Computed values

compound & symmetry & method & remark & net magnetic moment μ [μB/atom] \\
\hline
ThO(CO3) & P-6m2 & r2SCAN+rVV10 & - & 0.00 \\
K2SnF6 & P-3m1 & DFT (r2SCAN) & - & 0.00 \\
Tl2ICl & P4/mmm & r2SCAN+rVV10 & - & 0.00 \\
Co2CaSi2 & I4/mmm & DFT (r2SCAN) & - & 0.00 \\
PdZrP & Pnma & DFT (r2SCAN) & - & 0.00 \\
ErAuPb & F-43m & DFT (r2SCAN) & 4f moments left out & 0.00 \\
RuSc6Te2 & P-62m & DFT (r2SCAN) & - & 0.00 \\
Cu4YLu5 & Cm & DFT (r2SCAN) & - & 0.14 \\
BiOAt & Pnma & r2SCAN+rVV10 & - & 0.00 \\
Cd3O5H4 & P-3m1 & r2SCAN+rVV10 & - & 0.00 \\
Ni6Cs4Sb3As3 & P-6m2 & r2SCAN+rVV10 & - & 0.00 \\
LiSbP2Se6 & R-3 & DFT (r2SCAN) & - & 0.00 \\
NASICON-type AgZr2P3O12 & - & r2SCAN+rVV10 & - & 0.00 \\
Zn2BaLi6 & P-3m1 & DFT (PBEsol) & - & 0.00 \\
ZnSe6 & C2 & DFT (r2SCAN) & - & 0.00 \\
Fe2PdCu & I4/mmm & DFT (r2SCAN) & - & 1.60 \\
PdCa & Cmcm & DFT (r2SCAN) & - & 0.00 \\
Bi3Ac4Po & I4/mmm & r2SCAN+rVV10 & - & 0.00 \\
TiThBr8 & P-43m & r2SCAN+rVV10 & - & 0.00 \\
OsPt2S6 & C2/m & DFT (r2SCAN) & the magnetic order is undecided & 0.04 \\
Ho2Sb5 & P21/m & r2SCAN+rVV10 & 4f moments left out & 0.00 \\
AlZn2K2As3 & P3m1 & DFT (r2SCAN) & - & 0.00 \\
Zr3C2 & C2/m & DFT (r2SCAN) & - & 0.00 \\
InS & R-3m & DFT (r2SCAN) & - & 0.00 \\